Computed values

The reaction Si-O-H* + SiMe3(NMe2) → Si-O-SiMe3* + HNMe2 (next cycle's ligand exchange; following O-H* + SiCl4 → O-SiCl3* + HCl and then O-SiCl3* + H2O → O-SiCl2(OH)* + HCl and then O-SiCl2(OH)* + H2O → O-SiCl(OH)2* + HCl and then O-SiCl(OH)2* + H2O → O-Si(OH)3* + HCl; the grafted Si is bonded to one O of the surface) on (101) face of α-cristobalite (SiO₂) bearing 4.9 single silanols (≡Si–OH) per square nanometre (1.63 nm² supercell) was studied in HSE06-D3(BJ)//r²SCAN+rVV10, where its slab LUMO energy relative to vacuum after the reaction step (any gaseous product removed) equals -1.39 eV.